Calculated properties

We ran r2SCAN on r2SCAN+rVV10 geometries on a surface Ir atom (bonded to 9 Ir, and to N of the adsorbate; 0.2 Å above the adsorbate-free surface's top heavy atom) beside reacted Co(CO)3(NO) (split into C2CoNO3 (on Ir) and CO (on Ir)) on bare Ir(111) surface (0.98 nm⁻² coverage) (remark: other products may be lower) and found that its Bader atomic charge q(Ir) in the electronic ground state is 0.10 e and its Bader charge of Ir with the core hole (hole charge included) is -0.05 e.
When diffusion of interstitial iridium in Ta4N3 [I4/mmm, #139] (vacancy-ordered rock-salt structure) is calculated with DFT-r2SCAN, the q_Bader(Ir) at the transition state is -1.26 e, the magnetic moment of Ir at the transition state is 0 μB, the relaxation volume at the saddle point is 23.1 Å³, the closest Ir-Ta contact in the saddle-point configuration is 2.29 angstrom and the closest Ir-N contact in the saddle-point configuration is 2.38 angstrom.